BaTe2 in I4/mcm, #140 was studied in r2SCAN, where its bulk elastic modulus equals 31 GPa.
Cu2Al2TeS3 in C2, #5 was studied in the RPA on the bulk modulus (on r2SCAN's orbitals), where its RPA bulk modulus equals 77.4 GPa.
Sr3Ga2O6 in I4/mmm, #139 was studied in r2SCAN+rVV10, where its average volume per atom equals 13.5 A^3/atom.
The (21-31) surface of CsMgI3 in P63/mmc was studied in r2SCAN+rVV10, where its γ_surf equals 0.22 J/m^2.
Co2CuGe2(001) in Pmma, #51 was studied in r2SCAN, where its γ_surf equals 1.59 J/m^2.
Within the RPA on formation and cohesion (on r2SCAN's orbitals), sodalite-type Ca4Al6O13 is found to have an atomisation energy per atom within the random phase approximation (RPA) of 5.84 eV atom⁻¹ and a formation energy from exact exchange plus RPA correlation (EXX+RPA) of -3.34 eV atom⁻¹.
Ti3TaAl2C2 in P3m1, #156 was studied in r2SCAN, where its E_form equals -0.76 eV atom⁻¹.
Within r2SCAN, La3Mn4Sn4(013) in Immm, #71 is found to have a γ_surf of 1.04 J/m^2.